Simulation summary

Task: estimate the r²SCAN result for an In atom (bonded to 6 O at 2.13 to 2.35 Å) (the lower in coupling of 2 such) in amorphous mixed oxide of indium, gallium and zinc in the atomic proportions 4:1:1 (defect-free quenched configuration #5) (remark: such values missed their lab check, which had only other elements; a learned potential made the glass; the sign means little, as η is near 1).
Answer: quadrupole coupling C_Q of ¹¹⁵In 193 MHz and field-gradient asymmetry η 0.97

Task: estimate the BEEF-vdW on rescaled rev-vdW-DF2 geometries result for O penetration into Ru(101̄1) (O overlayer of areal density 15.1 nm⁻² (10 atoms per cell), most weakly held atom penetrating from its optimal site on the surface to its optimal site no more than 2.15 Å beneath it, remainder left adsorbed) (remark: not checked against measurements; a lower route may have been missed; the highest saddle may be that of a move along the surface).
Answer: overall barrier (without zero-point energy) 2.22 eV

Task: estimate the HSE result for a barium atom occupying a magnesium lattice site (Ba_Mg) in MgSe₂Zn (#115) (alloy with an ordered atomic arrangement) (remark: this charge state isn't settled).
Answer: distance from the Ba atom to its nearest neighbour, Se (charge +1) 2.94 Å, displacement of the Ba atom from the lattice site (charge +1) 0.82 Å, distance from the Ba atom to its nearest neighbour, Se (charge 0) 2.99 Å and displacement of the Ba atom from the lattice site (charge 0) 0.03 Å

Task: estimate the HSE result for N on O's site next to interstitial H in MgO (Fm-3m) (charge -1, spin 1/2, about Cs symmetry, nucleus: Mg with 1 H at 1.88 Å and 6 O at 2.08 to 2.19 Å, 1.88 Å from the atom with the most spin, mean of 2 alike) (remark: this charge is never the stable one; the isotropic part lacks core polarization).
Answer: principal ²⁵Mg hyperfine value (smallest in size) 1.21 MHz, principal ²⁵Mg hyperfine value (middle in size) 3.23 MHz and principal ²⁵Mg hyperfine value (largest in size) 3.24 MHz

Q: What does ωB97M-V/C-PCM//B3LYP-D4 give for the aqueous cleavage of the Si-O bond of Si(OH)2-O in the ring Si(OH)2O(Si(OH)2O) (a cluster model of strained SiO2) by HF with H3O⁺ (3 further explicit waters, etchant at 1 mol/L, its parts already together, associative path) (remark: this method missed its lab check; no saddle was found, so a constrained structure stands in for it; in ωB97M-V/SMD it lies below a neighboring minimum, so is no barrier from that side)?
A: The Gibbs energy of the second transition state relative to the separated reactants (Si-O breaks, 25 °C) is -15.1 kJ/mol.

Task: estimate the ωB97M-V//ωB97X-D3(BJ) result for the gas-phase protolysis Mo(CH2CHCH2)Cp(CO)2 + (CH3)2NNH2 → Mo(CH3N(CH3)NH)Cp(CO)2 + CH3CHCH2 (remark: this method missed its lab check on activation energies).
Answer: activation enthalpy at 298 K (from separated reactants, singlet path) 118.9 kJ/mol

Task: estimate the r²SCAN+rVV10 result for perovskite-type BaZrO₃ co-doped on the Ba sublattice with 1 Bi and 1 Li per 8 formula units (space group P4mm, lowest-energy configuration sampled, fully relaxed at zero pressure) (remark: not checked against measurements).
Answer: mean bond length of Ba 2.919 Å, shortest bond of Ba 2.741 Å, effective coordination number of Ba 11.2, largest displacement of Ba from its ideal site 0.20 Å, mean bond length of Bi 2.263 Å and shortest bond of Bi 2.261 Å

Q: What does ωB97X-D3(BJ) give for gaseous NbF5(NCMe) (name: (acetonitrile)pentafluoroniobium)?
A: The Hirshfeld charge on the Nb atom is 1.04 e, the least positive Hirshfeld charge on one F atom is -0.27 e, the most positive Hirshfeld charge on one F atom is -0.22 e and the Hirshfeld charge on the acetonitrile ligand is 0.25 e.

Task: estimate the r²SCAN result for Ru diffusion along the coincidence interface of Rh(111) with O-terminated α-quartz SiO2(0001) (matched at 13:4 surface cells, rotated by 13.9°, SiO2 strained by -1.5% and -1.5%) (remark: this method missed its lab check; an idealized interface).
Answer: activation energy including any defect formation (along [-101]) 2.68 eV and activation energy including any defect formation (along [1-21]) 2.68 eV

Task: estimate the r²SCAN result for the sulfur-magnesium pair (S_C–Mg_Si) in 4H-silicon carbide (4H polytype, charge 0, C3v symmetry, local vibrational mode: the 2nd highest of 3, mostly of atoms other than the defect's Mg, 2-fold degenerate, in a phonon gap) (remark: its lab check passed, but had no case like this).
Answer: isotope shift of the harmonic wavenumber (²⁶Mg in place of ²⁴Mg at the defect's Mg) -1.6 cm-1

Q: What does RPBE//r²SCAN+rVV10 give for the reaction O-H* + Si2Cl6 → O-Si(SiCl3)Cl2* + HCl (first ligand exchange; SiCl3 = trichlorosilyl) on OH/H₂O-terminated GaN(0001) in a 3:1 ratio over all outermost Ga atoms (slab model with a 1.05 nm² lateral cell) (remark: r2SCAN+rVV10 missed its lab check on barriers; the polar slab has an unscreened field)?
A: The transition-state energy (relative to the separated reactants) is 1.39 eV and the overall barrier (largest rise from any state to a later one, desorption included) is 1.39 eV.

Q: What does optB88-vdW on rev-vdW-DF2 geometries give for an ordered monolayer of the carboxylic acid C7HF5O2 (R-COOH → RCOO* + H*, R = pentafluorophenyl, H* on a surface anion) on bare m-HfO₂(001) surface (surface density 2.53 molecules per nm², 2 in each cell) (remark: this kind of calculation missed its lab check; such changes were mostly too negative; the surface may rebuild to a lower form; includes a rearrangement of the surface)?
A: The change in work function on coating (the step in the vacuum level, with no band bending) is -0.88 eV.

Q: What does BEEF-vdW on rev-vdW-DF2 geometries give for an ordered monolayer of the carboxylic acid C7H5F9O2 (R-COOH → RCOO* + H*, R = 1H,1H,2H,2H-perfluorohexyl, H* on a surface anion) on uncovered (110) surface of SnO₂ with the rutile structure (surface density 1.86 molecules per nm², 2 in each cell) (remark: not checked against measurements; sensitive to the slab's thickness)?
A: The reaction energy per molecule (from the uncoated surface and the gas, negative if favourable) is -2.79 eV.

Q: What does r²SCAN give for an interstitial Co atom in phosphosilicate glass with P/Si ratio 1/8 (q = 0, ensemble mean over amorphous models, lowest-energy site in each) (remark: the glass is a bond-switching model)?
A: The Bader charge of Co is 1.28 e and the net spin moment is 3 μB.

Q: What does r²SCAN+rVV10 give for a 4-atom Sn cluster on bare Ge(100), with buckled dimers (p(2×2)) (lowest flat-lying form) (remark: the flat form isn't level)?
A: The shortest Sn-Sn distance within the cluster is 3.10 Å, the shortest distance to a surface Ge atom is 2.71 Å, the net Bader charge on the cluster is 0.92 e, the net Hirshfeld spin moment on the cluster is 0.0 μB and the adhesion energy against the free cluster frozen in this shape (positive if bound) is 7.65 eV.

Task: estimate the optB88-vdW//rev-vdW-DF2 result for the dissociation of adsorbed Co(CH₂CHCH₂)(CO)₃ into adsorbed Co(CO)₃ and CH₂CHCH₂ on the Si-terminated CoSi₂(111) surface precovered with 16.1 silicon atoms per nm² (slab area 1.49 × 10⁻¹⁴ cm² per cell) (remark: the same calculation in rev-vdW-DF2 missed its lab check on clean surfaces' barriers).
Answer: activation barrier from the adsorbed reactant 1.17 eV and energy of the transition state relative to the gas-phase reactant 0.12 eV

Q: What does GGA-PBEsol give for Ru at the Σ5 (310)[001] symmetric tilt grain boundary in bcc W (solute coverage of 1.26 nm⁻²) (remark: the same calculation in r2SCAN missed its lab check)?
A: The segregation energy from its most stable site in bulk W (negative if bound) (most stable site) is -0.99 eV.

Task: estimate the r²SCAN molecular dynamics result for one impact of a neutral 25 eV Ar atom on β-Si₃N₄ (0001) with surface densities of 6.0 F and 6.0 NH per square nanometre (normal incidence at 0 K, aimed 0.1 Å off the highest Si, the path missing an F 1.1 Å above the top by 0.93 Å and an Si 0.1 Å below the top by 0.10 Å) (remark: one trajectory, not a mean).
Answer: kinetic energy of the atoms that stay (at the run's end, after 269 fs) 4.94 eV, gain in potential energy (at the run's end, after 269 fs) 5.86 eV and energy carried off by the damping that stands for the surrounding solid (at the run's end, after 269 fs) 11.74 eV

Q: What does HSE06 ΔSCF on r²SCAN+rVV10 geometries give for a C atom (in C6H16HfN2; bonded to 3 H and N; one of 2 alike) of the adsorbed product of the step O-H* + O-Hf(NEtMe)3* → (O)2Hf(NEtMe)2* + HNEtMe (earlier: Hf(NEtMe)4 binds at O-H and loses NEtMe as HNEtMe) on amorphous SiO₂ with a surface OH density of 4.1 nm⁻² (surface coverage 0.69 nm⁻²) (remark: not checked against measurements; one small patch, and a learned potential made the glass; the surface is metastable, as it has a lower form; the product may have lower forms)?
A: The core-level C 1s binding-energy shift (relative to C bonded to 3 H and N in gaseous Hf(NEtMe)4, a mean over 4 such atoms) is 0.16 eV.

Q: What does r²SCAN on HSE06 geometries give for the vacancy-chlorine pair (V_O–Cl_O) in monoclinic zirconia (#14) (charge 0, spin 1/2, on the O site with 3 Zr at a mean 2.09 Å and the O site with 3 Zr at a mean 2.09 Å, about C1 symmetry, nucleus: Zr with 7 O at 2.07 to 2.27 Å, 3.09 Å from the atom with the most spin) (remark: hardly checked against measurements for such a metal; the orbital term is left out, and may be large; the isotropic part lacks core polarization; in a test radical the isotropic part was over 25% off the all-electron value)?
A: The axial ⁹¹Zr hyperfine coupling b (A∥ = a + 2b) is -6.99 MHz.

Task: estimate the PBEsol on HSE06 geometries result for the nitrogen-gallium pair (N_As–Ga_As) in zinc-blende gallium arsenide (#216) (charge -1, spin 1/2, about C1 symmetry, nucleus: Ga with 1 N at 2.07 Å, 1 Ga at 2.43 Å and 2 As at 2.56 to 2.59 Å, 2.43 Å from the atom with the most spin) (remark: the isotropic part lacks core polarization).
Answer: isotropic ⁶⁹Ga hyperfine coupling a 68.1 MHz and axial ⁶⁹Ga hyperfine coupling b (A∥ = a + 2b) 8.44 MHz

Q: What does harmonic transition-state theory on RPBE//rev-vdW-DF2 give for the reaction PF2* → PF* + F* on Al-terminated NiAl(100) (remark: an adsorbate has partly split; further bonds break past the saddle)?
A: The log10 of the forward rate constant in s⁻¹ (200 °C) is 13.0, the log10 of the forward rate constant in s⁻¹ (300 °C) is 13.0 and the log10 of the forward rate constant in s⁻¹ (400 °C) is 13.0.

Q: What does ωB97M-V/SMD//B3LYP-D4 with no outer waters give for [Ti(C₃H₅O₃)(OH)(H₂O)₃]2+ in water (distorted octahedral, singlet, ligand bound by 1 alcohol O and 1 carboxyl O, protonated at carboxyl O; ligand, in any protonation state: L-lactate)?
A: The intrinsic atomic orbital charge on Ti is 1.52 e, the intrinsic atomic orbital charge on the L-lactate ligand is -0.05 e, the intrinsic atomic orbital charge on the hydroxide ligand is -0.19 e, the mean intrinsic atomic orbital charge per water ligand is 0.24 e and the intrinsic atomic orbital charge on the most positive H is 0.457 e.

Q: What does G0W0 from r²SCAN + r²SCAN relaxation energies give for an iodine atom occupying an arsenic lattice site (I_As) in cubic boron arsenide (remark: not converged with the cell's size; not checked against measurements)?
A: The transition level above valence band (+2/+1) is 1.02 eV and the transition level above valence band (+1/0) is 1.70 eV.

Task: estimate the rev-vdW-DF2//r²SCAN+rVV10 result for the reaction 1/2 Br2(g) → Br(surface) on initially bare Mo(100), after adsorbing 5.1 Br per nm² (0.79 nm² cell) (remark: r2SCAN+rVV10 missed its lab check; r2SCAN+rVV10's magnetism here may be an artefact).
Answer: mean reaction energy (from zero up to this coverage) -2.95 eV and mean reaction energy (from 2.5 per nm² up to this coverage) -2.85 eV

Task: estimate the harmonic transition-state theory on r²SCAN+rVV10//rev-vdW-DF2 result for the reaction SiHC(CH3)(NCH3)2* → SiC(CH3)(NCH3)2* + H* on Ni(111) (remark: the same calculation in rev-vdW-DF2 missed its lab check on barriers; the saddle is mainly another motion than the bond's breaking; further bonds break past the saddle).
Answer: log10 of the forward rate constant in s⁻¹ (200 °C) 11.6, log10 of the forward rate constant in s⁻¹ (300 °C) 11.9, log10 of the forward rate constant in s⁻¹ (400 °C) 12.1 and log10 of the backward rate constant in s⁻¹ (300 °C, per site at unit coverages) 13.1

Task: estimate the r²SCAN result for Ni at the Σ5 (310)[001] symmetric tilt grain boundary in fcc Al (most stable interstitial site, one solute atom per 1.01 nm²) (remark: this method missed its lab check; may depend on the cell's size).
Answer: segregation energy from a substitutional site in bulk Al (negative if bound) -0.93 eV

Q: What does G0W0@ωB97X-D3(BJ)//ωB97X-D3(BJ) give for gaseous Ti(OMe) (name: methoxotitanium) (remark: not checked against measurements; a ground state's spin is unsure)?
A: The binding energy of occupied level 7 (counted from the highest, with levels of like energy grouped) is 15.0 eV, the binding energy of occupied level 8 (counted from the highest, with levels of like energy grouped) is 21.5 eV and the binding energy of occupied level 9 (counted from the highest, with levels of like energy grouped) is 29.6 eV.

Q: What does r²SCAN give for an In atom (with a share of the trapped electrons; neighbours O at 2.10, 2.19, 2.23 and 2.28 Å; nearest metal Ga at 2.62 Å; 4.56 Å from the defect) at interstitial H (charge -1; as a hydroxyl; nearest metals Ga at 2.5 Å, Ga at 2.5 Å, Ga at 2.6 Å, Ga at 2.6 Å and Ga at 3.0 Å) in amorphous ternary oxide containing indium and gallium in a mole ratio of 1 to 5 (remark: such values missed their lab check, which had only other elements; a learned potential made the glass; metals trap two of the electrons, and in HSE06 such forms are almost never as stable as charge +1)?
A: The quadrupole coupling C_Q of ¹¹⁵In is 336 MHz and the field-gradient asymmetry η is 0.32.

Task: estimate the r²SCAN result for an O atom (bonded to 2 Ga and 1 Zn at 1.84 to 1.95 Å) in amorphous ternary oxide containing gallium and zinc in a mole ratio of 5 to 1 (defect-free quenched configuration #4) (remark: such values missed their lab check; a learned potential made the glass).
Answer: quadrupole coupling C_Q of ¹⁷O 5.65 MHz and field-gradient asymmetry η 0.25

Q: What does HSE06//r²SCAN+rVV10 give for the removal of one surface atom as YF3(g) on fluorinated bixbyite Y₂O₃(111) (3.1 bridging F/nm²) after adsorption of 3.1 HF/nm² (periodic surface cell, 1.94 nm² in area) (remark: not checked against measurements; a rebuilt layer, which a real surface needn't reach; an upper bound)?
A: The removal energy (at the easiest site found, with any ligands taken from the surface) is 6.78 eV.

Q: What does rev-vdW-DF2 give for Rh(hfac)(CO)2 adsorbed on Rh(211) precovered with 5.6 Al per nm² (1.78 nm² cell, hfac: hexafluoroacetylacetonate) (remark: it may split as it lands)?
A: The shortest bond from adsorbate Rh to surface Rh is 2.70 Å, the shortest bond from adsorbate C to surface Rh is 1.94 Å, the shortest bond from adsorbate O to surface Al is 1.91 Å, the longest Rh-C bond length within the adsorbate is 2.22 Å, the longest C-O bond length within the adsorbate is 1.40 Å and the longest C-C bond length within the adsorbate is 1.52 Å.